compound & space group & case & method & remark & surface energy [J/m2] \\
\hline
BeZnSn2As4 & I-4 & (100) surface, 5.7 Å film & DFT-LDA & doubtful: it includes the strain energy of another functional's geometry & 0.93 \\
tetragonal Ag3Te2 (101) & P-421m, no. 113 & 8.3 Å film & AM05 & doubtful: it includes the strain energy of another functional's geometry & 0.28 \\
tetragonal AgPd2V (110) & P4/mmm, no. 123 & 9.8 Å film & rVV10 & doubtful: it includes the strain energy of another functional's geometry & 1.68 \\
orthorhombic Al3Fe3Mn2 (010) & Immm, no. 71 & 5.9 Å film & r2SCAN meta-GGA & doubtful: it includes the strain energy of another functional's geometry & 2.05 \\
tetragonal InRh5Sc4 (110) & P4/mmm, no. 123 & 6.8 Å film & DFT (PBEsol) & - & 1.74 \\
tetragonal AlNiRuNb (100) & I-4m2, no. 119 & 4.0 Å film & DFT (PBEsol) & - & 2.40 \\
RuFeP4 & P2/m & (110) surface, 4.9 Å film & DFT (PBEsol) & - & 1.02 \\
NpOS & P4/nmm & (100) surface, 7.5 Å film & DFT (PBEsol) & - & 0.92 \\
orthorhombic Mo4NbTi (100) & Cmmm, no. 65 & 8.9 Å film & HSE06 hybrid DFT & doubtful: it includes the strain energy of another functional's geometry & 2.90 \\
tetragonal Rh2WMg (110) & P4/mmm, no. 123 & 4.0 Å film & r2SCAN meta-GGA & - & 2.32 \\
tetragonal Ru2WTa3 (101) & P4/mmm, no. 123 & 9.0 Å film & HSE06 hybrid DFT & doubtful: it includes the strain energy of another functional's geometry & 3.36 \\
BaCa3Ge2 & Pmc21 & (110) surface, 8.6 Å film & HSE06 hybrid DFT & - & 0.67 \\
CsRbBi2S4 & C2 & (100) surface, 19.6 Å film & r2SCAN meta-GGA & - & 0.22 \\
AuCu3Al2 & I41/amd & (001) surface, 17.2 Å film & EAM (force field) & - & 1.23 \\
hexagonal AgGdMg (10-10) & P-62m, no. 189 & 6.6 Å film & SevenNet-0 (machine-learned potential) & not the ground state; doubtful: the cell's symmetry or starting geometry may have kept it from a lower structure & 1.10 \\
orthorhombic ordered Ta0.25Nb0.75O2 (001) & Immm, no. 71 & 3.5 Å film & MACE-MPA-0 (machine-learned potential) & - & 1.23 \\
monoclinic Bi3SbTe2 (010) & C2/c, no. 15 & 13.9 Å film & r2SCAN meta-GGA & - & 0.22 \\
monoclinic SnAuPt4 (001) & P21/m, no. 11 & 6.9 Å film & HSE06 hybrid DFT & doubtful: it includes the strain energy of another functional's geometry & 1.17 \\
BaSi2 & P4332 & (001) surface, 15.0 Å film & HSE06 hybrid DFT & doubtful: it includes the strain energy of another functional's geometry & 0.81 \\
Mg3Sc4Rh & P4/mmm & (110) surface, 9.2 Å film & DFT (PBEsol) & - & 1.18 \\
cubic In2Sc6O (111) & Fm-3m, no. 225 & 5.1 Å film & r2SCAN+D3(BJ) & - & 1.50 \\
NbW4Mo & Amm2 & (010) surface, 7.9 Å film & HSE06 hybrid DFT & doubtful: it includes the strain energy of another functional's geometry & 4.06 \\
Ti3Rh2Pd & P4/mmm & (110) surface, 4.1 Å film & HSE06 hybrid DFT & doubtful: it includes the strain energy of another functional's geometry & 1.87 \\
hexagonal Ag2Ba2AsSb (11-20) & P-6m2, no. 187 & 7.0 Å film & r2SCAN meta-GGA & - & 0.77 \\